Computed values

Hartree-Fock+SOC gives rock-salt SnSe (#225) (ε_[111] = -3%, uniaxial) a ΔE vs. the undeformed cell of 13.56 meV atom⁻¹ and a uniaxial stress (tension positive) of -2.875 GPa.

DFT (PBEsol) gives CaCd3ZnTe5 (#160) a harmonic average of the effective mass of holes over crystal directions of 0.335 m0.

DFT (PBEsol) gives Cd2B (#164) (remark: without LO-TO splitting) a top zone-centre optical mode of 566 1/cm.

N12 predicts that Pb2Ge2STe3 (#160) has an average volume per atom of 28.8 A^3/atom.

hybrid DFT (HSE06) gives ScZr2PdCu2Al3 (#38) an enthalpy of formation of -0.63 eV atom⁻¹.

DSH predicts that rhombohedral BiFeO3 (R3c) (+2% biaxial strain in the (10-10) plane) has a calculated smallest valence-to-conduction band gap at the same k-point of 4.566 eV and a largest atomic spin magnetic moment of 4.337 Bohr magnetons. In experiments on unstrained BiFeO3 (R3c), the ordered moment is 3.75 μB (for Fe).

OFR2 predicts that CsKPbF6 (#156) ((0001) in-plane biaxial strain of -1%) has a ΔE vs. the undeformed cell of 0.515 meV atom⁻¹ and an average in-plane stress (tensile positive) of -0.512 GPa.

DFT (PBEsol) gives TiPdCuGa (#216) a compression modulus of 165 GPa.

DFT (r2SCAN) gives In2Ga2AsSb3 (#25) a lowest zone-center optical phonon frequency (negative if imaginary) of 41.47 1/cm, an orientation-averaged phonon thermal conductivity at room temperature of 11.79 W m⁻¹ K⁻¹ and a mean κ_lat of the monoisotopic crystal at room temperature of 11.89 W m⁻¹ K⁻¹.

hybrid DFT (HSE06) gives Tl2AgIrCl6 (#164) (remark: without LO-TO splitting) a top zone-centre optical mode of 321 1/cm.

DFT (LDA) predicts that LaNi3Zn2 (#65) has a calculated bandgap of 0.00 eV.

PET-OMAD-S+D3(BJ) (machine-learned potential) predicts that Ga7Sb5As2 (R3m) (at 4 GPa) has a lowest zone-center optical phonon frequency (negative if imaginary) of 23.22 1/cm.

PBEsol+SOC predicts that Zr2Pt2GaAl (#187) has an electronic DOS in a window of about ±0.2 eV centered on the Fermi energy of 0.607 states/eV per atom.

PET-MAD-S 1.6 (machine-learned potential) predicts that GaSb has an average volume per atom of 28.9 A^3/atom.

HSE12s gives AlBAs2 (#115) ((100) in-plane biaxial strain of -2%) a calculated smallest valence-to-conduction band gap at the same k-point of 0.912 eV.

PET-MAD-S 1.6 (machine-learned potential) gives Y4S4TeSe (#12) (remark: without LO-TO splitting) a top zone-centre optical mode of 320 1/cm.